Calculated properties

Formula	Case	Functional	Remark	Initial-state Ga 1s binding-energy shift (relative to its element's mean in the defect-free film) [eV]	Initial-state Ga 1s binding-energy shift (relative to the same atom without the defect) [eV]
InGaZnO₄ with an amorphous structure	Ga atom (bonded to 4 O; 3.10 Å from the defect) at an O vacancy holding two H (charge +2; as one H on metal and a hydroxyl; the missing O was bonded to 2 Ga and 1 Zn; nearest metals Ga at 2.0 Å, Zn at 2.1 Å, Ga at 2.5 Å, Ga at 3.1 Å and In at 3.4 Å)	r²SCAN	not checked against measurements; a learned potential made the glass; without the cell's charged background, about 0.2 eV higher per unit of positive charge; with the core hole its sign may differ	0.08	0.09